C$_{6}$H$_{18}$B$_{10}$O$_{2}$ (space group P$\bar{1}$) by r2SCAN+rVV10 -> slope of E$_{g}$ versus pressure -34.7 meV/GPa, calculated volumetric deformation potential of the energy gap 0.39 eV, calculated a$_{V}$ (lowest direct gap) 0.23 eV, bulk modulus −V(∂P/∂V) 11.2 GPa
VB$_{3}$ (space group Amm2) by r²SCAN -> vanadium 3d occupation number per atom 3.9, vanadium 3d band centre (filled states only, Fermi level at zero) -3.32 eV, boron 2p occupation number per atom 2.5, boron 2p band centre (filled states only, Fermi level at zero) -6.33 eV
CsNa$_{3}$P$_{4}$O$_{12}$·4H$_{2}$O (space group Imm2) by r²SCAN -> E above hull 33 meV per atom, atomization energy per atom 4.45 eV/atom, volumetric mass density 2.53 g/cm³
Sr3SnS4 (space group Pmmm) by r2SCAN+rVV10 shifted to the HSE06 gap -> n$_{a}$(589 nm) 2.61, refractive index n along [010] at λ = 589 nm 4.36, refractive index at 589 nm for light polarized along c 2.60
Zr3C2Sb (space group P63/mmc) by r²SCAN -> electronic density of states at the Fermi level N(E$_{F}$) 0.36 per eV per atom
Ag5Te6 (space group C2/m) by r2SCAN+rVV10 -> imaginary part of the interband dielectric function at 0.5 eV 135, imaginary part of the interband dielectric function at 0.75 eV 75, imaginary part of the interband dielectric function at 1 eV 35, imaginary part of the interband dielectric function at 1.25 eV 17, imaginary part of the interband dielectric function at 1.5 eV 9.0, imaginary part of the interband dielectric function at 2 eV 3.7
BaLaMg$_{2}$Rh (space group P4/mmm) by r²SCAN -> unscreened Drude plasma frequency ħω_p 3.83 eV, minimum principal-axis bare plasma energy ħω_p,min 3.68 eV, lowest-energy plasmon 11.06 eV, α$_{s}$ (opaque sample) 50 %, visible transmittance T$_{vis}$ at a film thickness of 10 nm 33 %, hyperbolic bandwidth 0.00 eV
Bi2Ge2Se5 (space group P-3m1) by r2SCAN+rVV10 shifted to the HSE06 gap -> n$_{o}$(589 nm) 6.72, refractive index at 589 nm for light polarized along c 6.59